DFT results

## SnHF2 + H⁺ + 2e⁻ channel in the electron ionization of gas-phase SnH2F2
PBE0-D3(BJ)//ωB97X-D3(BJ) results
remark: not checked against measurements
0 K thermochemical threshold energy: 16.59 eV

## gaseous SnOCl, name: chlorooxotin
r²SCAN-D4//ωB97X-D3(BJ) results
remark: not checked against measurements
vertical IE: 10.05 eV
adiabatic IP (cation undergoes rearrangement): 8.86 eV
vertical electron affinity: 2.77 eV
adiabatic electron affinity: 3.15 eV
anion VDE: 3.39 eV

## hydroxylated α-Al2O3(0001), with 15.3 bridging OH per nm², surface O atom (bonded to 2 Al, and to Al of the adsorbate; level with the adsorbate-free surface's top heavy atom) beside the adsorbed product of the step O-H* + AlMe2Cl → O-AlMeCl* + CH4, coverage 0.73 per nm²
HSE06 ΔSCF on r²SCAN+rVV10 geometries results
remark: its lab check passed, but had no case like this; the product may have lower forms
O 1s binding energy (referenced to the vacuum level of the adsorbate-free surface, calibrated to one measured line): 533.92 eV
O 1s binding energy shift relative to the substrate peak: -0.23 eV

## cleavage of the Mo(CO)4–CO bond in gas-phase Mo(CO)5
r²SCAN-D4//ωB97X-D3(BJ) results
remark: not checked against measurements
BDE at 0 K: 1.72 eV

## amorphous Ta2O5 with 4.7 OH/nm², H2 adsorbed on a full inhibitor layer of butanethiol (bound by BuSH + OH* → C4H9S* + H2O; 3.1 per nm²), 1.27 nm² supercell, gas pressure 10 Pa
transition-state theory on HSE06-D3(BJ)//r²SCAN+rVV10 results
remark: r2SCAN+rVV10 missed its lab check on layers' densities and losses; one patch of a glass that a learned potential made; the slab has a lower form
log₁₀ of the equilibrium fractional surface coverage of the undissociated molecule at 250 °C, reactions excluded: -8.7

## gas-phase dissociative ionization e⁻ + 4-MeOC6H4NH2 → C6H6N⁺ (SMILES Nc1cc[c]cc1) + OCH3 + 2 e⁻, parent molecule: 4-methoxyaniline
PBE0-D3(BJ)//ωB97X-D3(BJ) results
0 K thermochemical threshold energy: 11.65 eV

## AlN(0001) with 75% of the surface Al atoms bearing NH2 and 25% bearing NH3, dicarbonyl(cyclopentadienyl)(ethyl)ruthenium adsorbed, 1.00 nm² supercell, gas pressure 10 Pa
transition-state theory on r²SCAN+rVV10 results
remark: not checked against measurements; the polar slab has an unscreened field
log₁₀ of the equilibrium fractional surface coverage of the undissociated molecule at 250 °C, reactions excluded: -8.3

## (111) surface of iridium with 25% of its fcc hollows occupied by oxygen in a 2×2 superstructure, C atom (bonded to 3 H and C) of intact adsorbed (1,3-cyclohexadiene)(methylcyclopentadienyl)iridium, surface coverage 0.98 nm⁻²
PBEsol ΔSCF on r²SCAN+rVV10 geometries results
remark: its lab check passed, but had no case like this; the hole is probably overscreened in this small cell
C 1s core-level binding energy relative to E_F (calibrated against one experimental peak): 285.96 eV

## the reaction CHCHCHCHCO* → CCHCHCHCO* + H* on Rh(111)
harmonic transition-state theory on rev-vdW-DF2 results
remark: this method missed its lab check on barriers
log10(k_f/s⁻¹) at 200 °C: 8.4
log10(k_f/s⁻¹) at 300 °C: 9.3
log10(k_f/s⁻¹) at 400 °C: 9.9
log10(k_rev/s⁻¹) at 300 °C, per site at unit coverages: 8.4

## methylated amorphous SiO2 with 2.8 Si-CH3/nm² and 1.4 OH/nm² (model of SiOCH), 1,2,4-triazole adsorbed, 1.45 nm² supercell
r²SCAN+rVV10 results
remark: one patch of a glass that a learned potential made; the slab may have a lower form
closest N···H contact, N of the molecule to H of the surface: 1.66 angstrom
closest H···O contact, H of the molecule to O of the surface: 1.86 angstrom
total Bader charge of the adsorbed molecule: 0.04 e

## adsorbed W(CO)6 on a fluorinated monoclinic HfO2 (-111) surface carrying 18.3 F atoms per nm², associative (non-dissociative) adsorption at 0.76 nm⁻²
rev-vdW-DF2//r²SCAN+rVV10 results
remark: not checked against measurements; the surface is metastable, as it has a lower form; a bond of the surface opens
energy of adsorption, negative when adsorption is favorable: -0.45 eV

## gas-phase ion-pair formation e⁻ + Ta(OEt)2 → Ta(OEt)⁺ + OEt⁻ + e⁻
ωB97M-V//ωB97X-D3(BJ) results
remark: not checked against measurements; a ground state's spin is unsure
0 K thermochemical threshold energy: 10.40 eV

## the aqueous cleavage of the Si-O bond of Si((CH2)3NH2)(OH)2-OSiH3 (a cluster model of a low-k film or a silane's monolayer) by HF2⁻, 3 further explicit waters, etchant at 1 mol/L, associative path
LC-ωPBE-D3(BJ)/SMD//B3LYP-D4 results
remark: this method missed its lab check
activation free energy at 25 °C (largest rise from the reactants or any earlier minimum): 55.0 kJ/mol
decadic logarithm of the Eyring–Polanyi rate per bond in s⁻¹ at 25 °C with etchant at 1 mol dm⁻³: 3.2

## gaseous PtOBr, name: bromooxoplatinum
PBE0-D3(BJ)//ωB97X-D3(BJ) results
remark: not checked against measurements; a ground state's spin is unsure
vertical IE: 10.11 eV
AIE: 10.10 eV
vertical electron affinity: 2.89 eV
adiabatic electron affinity: 3.47 eV

## copper (Cu) (Fm-3m), relaxed [100] tensile loading at a fixed hydrostatic pressure of 4 GPa, with the pressurized crystal as the stress and strain reference
r²SCAN results
remark: past the first instability in r2SCAN
length of the most stretched Cu–Cu bond at 10% tensile strain: 2.597 angstrom
length of the most stretched Cu–Cu bond at 12.5% tensile strain: 2.623 angstrom
length of the most stretched Cu–Cu bond at 15% tensile strain: 2.652 angstrom
length of the most stretched Cu–Cu bond at 17.5% tensile strain: 2.682 angstrom
length of the most stretched Cu–Cu bond at 20% tensile strain: 2.712 angstrom
length of the most stretched Cu–Cu bond at 22.5% tensile strain: 2.744 angstrom

## isolated neutral Zn–Cs atom pair, collision treated classically, repulsive wall only, lowest state found, as a function of relative translational energy
scalar-relativistic MP2 results
remark: not checked against measurements
momentum-transfer cross section at 100 eV: 4.69 Å²
momentum-transfer cross section at 300 eV: 2.92 Å²
momentum-transfer cross section at 1000 eV: 1.64 Å²
momentum-transfer cross section at 3000 eV: 0.862 Å²

## gas-phase reaction Si(CH3)3(OC(CH3)(CHC(CH3)(O))) → Si(CH3)3(OH) + CH3C(O)CHCCH2
ωB97M(2)//PBE0-D3(BJ) results
remark: the same calculation in ωB97M-V missed its lab check on main-group barriers
enthalpy barrier at 298 K for one step: 310.0 kJ/mol

## polar orthorhombic (Pca21) ZrO2 with Sc on 6.25% of the cation sites and compensating vacancies on 1.56% of the O sites, (001) film at -3% biaxial strain, one quasi-random Zr30Sc2O63 cell, uniform polarization reversal with the polar and spacer layers swapping roles
HSE06 on r²SCAN+rVV10 geometries results
remark: not checked against measurements
ferroelectric switching energy barrier: 38.2 meV per formula unit

## Ba-doped tetragonal (P42/nmc) HfO2 with Ba on 3.12% of cation sites and compensating vacancies on 1.56% of O sites, coherent with the (111) plane of the polar phase at 0% biaxial strain, in its own most stable orientation, one SQS supercell (Hf31BaO63)
LDA results
remark: not checked against measurements; the tetragonal cell is distorted, and is tetragonal only on average
shortest lattice parameter of the pseudocubic cell: 5.046 angstrom
intermediate pseudocubic lattice parameter: 5.052 angstrom
longest cell edge in the pseudocubic setting: 5.069 angstrom

## gas-phase dissociation HfMeCl3 → HfCl3 + CH3
ωB97M-V//ωB97X-D3(BJ) results
remark: not checked against measurements
BDE at 0 K: 3.41 eV

## gas-phase reaction CH3CH2CHCH2 → CH3CHCHCH2 + H
PBE0-D3(BJ) results
remark: not checked against measurements
heat of reaction, ΔH, at 298 K: 331.1 kJ/mol
reaction entropy at 298 K and 1 bar: 122 J/(mol K)

## glassy InGaZnO4, O atom (bonded to 2 In, 1 Ga and 1 Zn; 3.70 Å from the defect) at an O vacancy (charge 0; the missing O was bonded to 2 In and 1 Zn; nearest metals In at 1.8 Å, In at 1.8 Å, Zn at 2.9 Å, Zn at 3.4 Å and Ga at 3.6 Å)
HSE06 on r²SCAN geometries results
remark: such values missed their lab check; a learned potential made the glass
¹⁷O quadrupole coupling constant (C_Q): -1.39 MHz

## gaseous ZrF4(OMe2), name: (dimethyl ether)tetrafluorozirconium
ωB97M-V//ωB97X-D3(BJ) results
remark: the ion is at best metastable
proportion of Zr 4d character in the extra electron's orbital in the optimised anion structure: 62 %
proportion of Zr 5s character in the extra electron's orbital in the optimised anion structure: 25 %
proportion of F 2p character in the extra electron's orbital in the optimised anion structure: 6 %
portion of the geometry-optimised anion's extra-electron orbital falling outside the shells occupied in the free atoms: 5 %
rms radius of the added electron's orbital at the anion equilibrium geometry: 1.8 angstrom

## CO/Ge(100)-p(2×2), clean surface with buckled dimers, associative (non-dissociative) adsorption at 0.78 nm⁻²
r²SCAN+rVV10 results
Bader charge on the adsorbate (net, positive for electron loss): -0.19 e
vacuum level shift upon adsorption: -0.09 eV